{"compound": "a free-standing (-111) film of 5 cation layers cut from monoclinic (P21/c) HfO2", "system": "with 3 H2O taken up on each face per 44 Å² cell", "method": "PBEsol on r2SCAN+rVV10 geometries", "remark": "not checked against measurements", "energy relative to the bulk monoclinic (P21/c) phase and free H2O at 0 K [meV per cation]": -55.0}